First-principles data

When Sr2Cu3Zn8Al6 (space group R-3m) is calculated with GGA-PBEsol, the enthalpy of formation is -0.22 eV atom⁻¹.